DFT results

Compound & Case & Functional & Remark & Result \\
\hline
low-density amorphous structure of InGaZnO₄ at 5.53 grams per cubic centimetre & 96 O atoms, defect-free, melt-quenched sample 5 & r2SCAN meta-GGA & not checked against measurements; a learned potential made the glass & average initial-state O 1s XPS chemical shift from the overall mean binding energy for the 4 atoms coordinated to 1 In, 1 Ga and 2 Zn 0.19 eV; initial-state O 1s core-electron binding energy (CEBE) relative to the mean of all O atoms, averaged across the 3 with bonds to 1 In and 3 Zn 0.11 eV \\
amorphous GaZnO_x (Ga/Zn = 5/1) & 11 non-hydroxyl O atoms (those within 4 Å of the defect) at interstitial H (charge -1; as a hydroxyl; nearest metals Ga at 2.6 Å, Zn at 2.7 Å, Ga at 3.1 Å, Ga at 3.2 Å and Ga at 3.3 Å) & r2SCAN meta-GGA & not checked against measurements; a learned potential made the glass; metals trap two of the electrons, and in HSE06 such forms are almost never as stable as charge +1; includes a lasting rearrangement of the glass; without the cell's charged background, about 0.2 eV higher per unit of positive charge & average initial-state O 1s core-level binding energy shift relative to the same atoms in the defect-free structure -0.14 eV \\
a-SiO₂/a-InGaZnO₄ stack & model's 6 O atoms bonded to one In and one Si in the amorphous SiO2 in a stack & PBEsol on HSE06 geometries & atoms' shifts narrowly missed their lab check; one small model of the interface; includes this model's interface dipole & site-averaged O 1s XPS binding energy shift from the mean peak position inside the amorphous InGaZnO₄ (initial-state approximation) -1.06 eV; min ΔEB(O 1s, initial state) relative to the amorphous InGaZnO₄ interior mean -1.60 eV; maximum initial-state O 1s core-level shift relative to the mean line inside the amorphous InGaZnO₄ -0.38 eV \\
HfO₂/SiO₂ (both amorphous) between (001)-oriented TiN electrodes with O added at an areal density of 1.7 nm⁻² & model's 7 O atoms bonded to two Hf and one Ti in the amorphous HfO2 in a stack & PBEsol on r2SCAN geometries & atoms' shifts narrowly missed their lab check; one small model of the interface; the shift's zero is unsure by a few tenths of an eV & mean oxygen 1s core-level binding-energy shift (initial state) from the average over the amorphous HfO₂ region 3 to 5.5 Å from the metal -0.28 eV; minimum initial-state O 1s core-level shift relative to the mean line in amorphous HfO₂ 3 to 5.5 Å from the metal -0.46 eV; maximum initial-state ΔEB(O 1s) relative to the mean EB at 3–5.5 Å from the metal in amorphous HfO₂ -0.10 eV \\
amorphous InZnO_x (In/Zn = 2/1) & 10 non-hydroxyl O atoms (those within 4 Å of the defect) at interstitial H (charge +1; as a hydroxyl; nearest metals In at 2.6 Å, In at 2.6 Å, Zn at 2.7 Å, Zn at 2.8 Å and Zn at 3.0 Å) & r2SCAN meta-GGA & not checked against measurements; a learned potential made the glass; includes a lasting rearrangement of the glass; without the cell's charged background, about 0.2 eV higher per unit of positive charge & average initial-state O 1s core-level binding energy shift relative to the same atoms in the defect-free structure -0.05 eV \\
amorphous InGaO_x (In/Ga = 2/1) & 11 O atoms (those within 4 Å of the defect) at interstitial H (charge -1; as H on metal; nearest metals Ga at 1.5 Å, Ga at 2.6 Å, Ga at 2.9 Å, In at 2.9 Å and In at 3.3 Å) & r2SCAN meta-GGA & not checked against measurements; a learned potential made the glass; usually not the lowest form at this charge; includes a lasting rearrangement of the glass; without the cell's charged background, about 0.2 eV higher per unit of positive charge & average initial-state O 1s core-level binding energy shift relative to the same atoms in the defect-free structure -0.25 eV \\
non-crystalline In–Ga–Zn oxide with [In]:[Ga]:[Zn] = 1:3:2 & 10 non-hydroxyl O atoms (those within 4 Å of the defect) at interstitial H (charge -1; as a hydroxyl; nearest metals Ga at 2.4 Å, Ga at 2.4 Å, In at 2.6 Å, In at 2.6 Å and Ga at 3.0 Å) & r2SCAN meta-GGA & not checked against measurements; a learned potential made the glass; it may ionize in a larger cell; metals trap two of the electrons, and in HSE06 such forms are almost never as stable as charge +1; without the cell's charged background, about 0.2 eV higher per unit of positive charge & average initial-state O 1s core-level binding energy shift relative to the same atoms in the defect-free structure -0.24 eV \\
non-crystalline In–Ga–Zn oxide with [In]:[Ga]:[Zn] = 1:1:4 & 12 O atoms (those within 4 Å of the defect) at an O vacancy (charge 0; the missing O was bonded to 1 Ga and 2 Zn; nearest metals Ga at 1.5 Å, Zn at 1.7 Å, Zn at 1.7 Å, Zn at 3.4 Å and Zn at 3.4 Å) & r2SCAN meta-GGA & not checked against measurements; a learned potential made the glass & average initial-state O 1s core-level binding energy shift relative to the same atoms in the defect-free structure -0.02 eV \\
amorphous InZnO_x (In/Zn = 1/1) & 13 non-hydroxyl O atoms (those within 4 Å of the defect) at interstitial H (charge +1; as a hydroxyl; nearest metals In at 2.6 Å, Zn at 2.6 Å, In at 2.7 Å, In at 2.9 Å and In at 3.0 Å) & r2SCAN meta-GGA & not checked against measurements; a learned potential made the glass; includes a lasting rearrangement of the glass; without the cell's charged background, about 0.2 eV higher per unit of positive charge & average initial-state O 1s core-level binding energy shift relative to the same atoms in the defect-free structure 0.09 eV \\
non-crystalline In–Ga–Zn oxide with [In]:[Ga]:[Zn] = 3:1:2 & 9 non-hydroxyl O atoms (those within 4 Å of the defect) at interstitial H (charge -1; as a hydroxyl; nearest metals Zn at 2.4 Å, Zn at 2.4 Å, Zn at 2.6 Å, In at 2.6 Å and In at 2.7 Å) & r2SCAN meta-GGA & not checked against measurements; a learned potential made the glass; it may ionize in a larger cell; metals trap two of the electrons, and in HSE06 such forms are almost never as stable as charge +1; without the cell's charged background, about 0.2 eV higher per unit of positive charge & average initial-state O 1s core-level binding energy shift relative to the same atoms in the defect-free structure 0.00 eV \\
amorphous InGaO_x (In/Ga = 1/1) & 13 O atoms (those within 4 Å of the defect) at interstitial H (charge -1; as H on metal; nearest metals In at 1.8 Å, Ga at 2.1 Å, In at 2.3 Å, Ga at 3.3 Å and In at 3.4 Å) & r2SCAN meta-GGA & not checked against measurements; a learned potential made the glass; usually not the lowest form at this charge; without the cell's charged background, about 0.2 eV higher per unit of positive charge & average initial-state O 1s core-level binding energy shift relative to the same atoms in the defect-free structure -0.25 eV \\
amorphous In-Ga-Zn oxide (In:Ga:Zn = 1:1:2) & 11 O atoms (those within 4 Å of the defect) at an O vacancy (charge 0; the missing O was bonded to 2 Ga and 1 Zn; nearest metals Ga at 1.5 Å, Ga at 1.8 Å, Ga at 3.2 Å, Zn at 3.3 Å and Zn at 3.4 Å) & r2SCAN meta-GGA & not checked against measurements; a learned potential made the glass; includes a lasting rearrangement of the glass & average initial-state O 1s core-level binding energy shift relative to the same atoms in the defect-free structure 0.01 eV \\
non-crystalline In–Ga–Zn oxide with [In]:[Ga]:[Zn] = 2:1:3 & 20 non-hydroxyl O atoms (those within 4 Å of the defect) at an O vacancy holding two H (charge +2; as one H on metal and a hydroxyl; the missing O was bonded to 1 In and 3 Zn; nearest metals Zn at 1.7 Å, Zn at 2.2 Å, Zn at 2.2 Å, In at 2.5 Å and Zn at 3.0 Å) & r2SCAN meta-GGA & not checked against measurements; a learned potential made the glass; without the cell's charged background, about 0.2 eV higher per unit of positive charge & average initial-state O 1s core-level binding energy shift relative to the same atoms in the defect-free structure 0.12 eV \\
amorphous HfO₂ sandwiched between TiN(001) electrodes & model's 3 O atoms bonded to two Hf in the amorphous HfO2 in a stack & PBEsol on r2SCAN geometries & atoms' shifts narrowly missed their lab check; one small model of the interface; the stack has a lower, rebuilt form; the shift's zero is unsure by a few tenths of an eV & mean oxygen 1s core-level binding-energy shift (initial state) from the average over the amorphous HfO₂ region 3 to 5.5 Å from the metal -0.49 eV; minimum initial-state O 1s core-level shift relative to the mean line in amorphous HfO₂ 3 to 5.5 Å from the metal -0.78 eV; maximum initial-state ΔEB(O 1s) relative to the mean EB at 3–5.5 Å from the metal in amorphous HfO₂ 0.03 eV \\
amorphous In-Ga oxide (In:Ga = 1:2) & 14 non-hydroxyl O atoms (those within 4 Å of the defect) at interstitial H (charge +1; as a hydroxyl; nearest metals Ga at 2.4 Å, Ga at 2.4 Å, Ga at 2.7 Å, Ga at 2.8 Å and Ga at 3.0 Å) & r2SCAN meta-GGA & not checked against measurements; a learned potential made the glass; includes a lasting rearrangement of the glass; without the cell's charged background, about 0.2 eV higher per unit of positive charge & average initial-state O 1s core-level binding energy shift relative to the same atoms in the defect-free structure -0.01 eV \\
non-crystalline In–Ga–Zn oxide with [In]:[Ga]:[Zn] = 2:2:1 & 12 O atoms (those within 4 Å of the defect) at interstitial H (charge -1; as H on metal; nearest metals Ga at 1.7 Å, Zn at 1.7 Å, In at 3.0 Å, Ga at 3.0 Å and In at 3.2 Å) & r2SCAN meta-GGA & not checked against measurements; a learned potential made the glass; usually not the lowest form at this charge; includes a lasting rearrangement of the glass; without the cell's charged background, about 0.2 eV higher per unit of positive charge & average initial-state O 1s core-level binding energy shift relative to the same atoms in the defect-free structure -0.02 eV \\